Calculated properties

* germanium-I, Li–Sn complex (Li_i–Sn_Ge), defect charge +1, lattice constants taken from experiment: r2SCAN (remark: such values missed their lab check; one k-point can split like atoms by about 0.3 eV) initial-state Ge 2p binding-energy shift from the perfect crystal (mean over 2 atoms 2.2 Å from the defect's centre) 0.23 eV, initial-state Ge 2p binding-energy shift from the perfect crystal (mean over 4 atoms 3.2 Å from the defect's centre) 0.31 eV, initial-state Ge 2p binding-energy shift from the perfect crystal (mean over 2 atoms 3.6 Å from the defect's centre, the lower in value of 2 sorts there) 0.06 eV, initial-state Ge 2p binding-energy shift from the perfect crystal (mean over 2 atoms 3.6 Å from the defect's centre, the higher in value of 2 sorts there) 0.37 eV, initial-state Ge 2p binding-energy shift from the perfect crystal (one atom 4.3 Å from the defect's centre) 0.32 eV, initial-state Ge 2p binding-energy shift from the perfect crystal (mean over 3 atoms 5.1 Å from the defect's centre) 0.14 eV